1. Mg2Pd8Zn (P4/mmm), Li substituting for Pd (site 1 of 3), 1 in 32: DFT-r2SCAN substitution energy E_sub -0.41 eV